DFT results

With r2SCAN, we obtain for the MgCoGa(011) surface (Imma) a work function of 3.3 eV.